Compound  Space group  System  Functional  Remark  Result
Na2CuSiO4  P42/m, No. 84  -  r2SCAN+U  -  calculated least direct gap 2.66 eV
CaFe2As2  I4/mmm, No. 139  -  r²SCAN  -  shear modulus 24 GPa; Young's modulus 63 GPa
YGaTiO5  Pbam, No. 55  -  r²SCAN  -  formation energy -3.16 eV/atom
MnPoO3  Pnma  start: HSE06  DFT (HSE06)  -  band gap of the HSE06 run from which G0W0 starts 3.27 eV
La2SbO5  P1, No. 1  -  the learned potential PET-MAD, at its own relaxed structure and not DFT's  -  volume in a learned potential, at its own relaxed structure 16.46 Å³ per atom; formation energy in a learned potential, at its own relaxed structures -2.909 eV per atom; energy above rivals in a learned potential, at its own relaxed structures 86 meV per atom
GaTiTaO6(110) surface  P42nm, No. 102  -  r²SCAN  -  ionization energy 7.93 eV
Ac5Ge8  C2/c, No. 15  -  HSE06  -  formation energy -0.78 eV/atom
HfCrSn2  I4/mmm, No. 139  -  r²SCAN  -  net magnetic moment 0.00 μB/atom
NaHgAs  P63mc, No. 186  -  r2SCAN+rVV10  -  shear modulus 25 GPa; Young's modulus 63 GPa
K2Na2VMo3O12  Fmmm, No. 69  -  r²SCAN  -  density 4.73 g/cm³; energy above competing phases 41 meV/atom; cohesive energy 5.23 eV/atom; states at Fermi level 0.21 per eV per atom
V7Tc7Ni3Al4B14  Amm2, No. 38  -  r²SCAN  -  formation energy -0.66 eV/atom
CuAuSeO4  P1, No. 1  -  r2SCAN+rVV10  -  net magnetic moment 0.00 μB/atom
C14 NbMn2(10-12) surface  -  -  r²SCAN  -  surface energy 2.47 J/m2
NbRuS4  R-3m, No. 166  -  r2SCAN+rVV10  -  formation energy -0.74 eV/atom
SnSe5  C2/m, No. 12  -  AFQMC on cohesion (with the RPA's size correction)  -  cohesive energy by AFQMC 2.81 eV per atom; share of the cohesive energy that comes from correlation 84 %
SrC2-II  C2/c  -  diffusion Monte Carlo on cohesion (with LDA's fixed nodes, against r2SCAN+rVV10)  -  correction by diffusion Monte Carlo to the cohesive energy -0.11 eV per atom
VRh2Pt  P4/mmm  -  r²SCAN  -  volume 13.8 Å³/atom
Y2BeSi2  Amm2, No. 38  -  r²SCAN  -  net magnetic moment 0.04 μB/atom
ScCr2As2  P4/nmm  -  r2SCAN+rVV10  -  volume 17.4 Å³/atom
Al(N3)3  Pm-3m, No. 221  -  derived from G0W0 from HSE06  -  widening of HSE06's gap by G0W0 2.51 eV
Zn2CoF6  Pbcn, No. 60  -  r2SCAN+U  the magnetic order is undecided  largest atomic moment 2.64 μB; magnetisation 0.34 T; lead of parallel spins over the best other order 0.0 meV per magnetic atom
cubic GeSe  -  -  PBEsol  -  net magnetic moment 0.00 μB/atom
MnHfO3  R3c  (01-12) surface  r2SCAN+U  may be polar  surface energy 1.54 J/m2
Mg3RuSn  R-3m  -  r2SCAN+rVV10  -  volume 23.1 Å³/atom